With r²SCAN+SOC, we obtain for Ta3NbAu6 (Amm2) (remark: doubtful: it includes the strain energy of another functional's geometry) a ΔE_f of -0.12 eV per atom.